Computed values

Zn2SnO4 (P4122) with 12.5% of the Sn sites occupied by Ti (1.5×10²¹ cm⁻³), periodically repeated neutral dopants, lattice constants fixed at the undoped r2SCAN values, no SOC
functional: TASK on r²SCAN geometries
remark: not checked against measurements
mean energy of the second-lowest Ti d level in the conduction band (above the valence band edge): 6.10 eV
bottom of the second-lowest Ti d level in the conduction band (above the valence band edge): 5.83 eV
top of the second-lowest Ti d level in the conduction band (above the valence band edge): 6.54 eV
filling of the second-lowest Ti d level in the conduction band: 0.0 %
share on Ti of the second-lowest Ti d level in the conduction band: 47 %